Compound & Symmetry & System & Theory & Result \\
\hline
PtGe & P63mc & - & DFT (PBE) & DOS within ~0.2 eV of E$_F$ 0.353 states/eV per atom; average band velocity magnitude at E$_F$ 8.819 10⁵ m/s; ΔE (vs. Pnma phase) 264.5 meV/atom \\
ordered Zr$_{0.5}$Ti$_{0.5}$Si$_2$ & No. 38 & +2.4% biaxial strain in the (001) plane & PW91 & DOS within ~0.2 eV of E$_F$ 0.267 states/eV per atom \\
WRuN & P4/nmm & +2.4% uniaxial strain along [100] & vdW-DF-cx & DOS within ~0.2 eV of E$_F$ 0.704 states/eV per atom \\
NbTaC & No. 156 & +0.75% biaxial strain in the (0001) plane & DFT-LDA & DOS within ~0.2 eV of E$_F$ 0.340 states/eV per atom; strain energy 2.952 meV/atom; direction-averaged in-plane stress σ$_{ip}$ (positive for tension) 4.184 GPa \\